Calculated properties

TaFeSi (Pnma) | r²SCAN | rms displacement at 298 K (Si, a) 0.061 Å | rms displacement at 298 K (Si, b) 0.060 Å | rms displacement at 298 K (Si, c) 0.066 Å
LiLa2RuO6 (P2_1/c, no. 14) | r²SCAN | rms displacement at 298 K (Ru, a) 0.061 Å | rms displacement at 298 K (Ru, b) 0.065 Å | rms displacement at 298 K (Ru, c) 0.060 Å | rms displacement at 298 K (O, a) 0.086 Å | rms displacement at 298 K (O, b) 0.091 Å | rms displacement at 298 K (O, c) 0.086 Å
MgInGaS4 (I-4, no. 82), at 300 K | r²SCAN | frequency below which heat is carried in 100 nm grains (50%) 55 cm-1 | frequency below which heat is carried in 100 nm grains (90%) 110 cm-1
Cs2NaAsO4 (P21/m), holes | HSE06 with spin–orbit coupling (remark: The holes are so heavy that they may hop rather than move in bands, which the calculation assumes) | highest power factor over relaxation time (300 K) 10 ×10¹⁰ W/(m K² s) | highest power factor over relaxation time (600 K) 14 ×10¹⁰ W/(m K² s) | highest power factor over relaxation time (900 K) 13 ×10¹⁰ W/(m K² s)